{"compound": "PdCoSi4", "space_group": "R-3m", "system": "-1% uniaxial strain parallel to [0001]", "method": "r2SCAN", "mean transverse strain [%]": 0.402}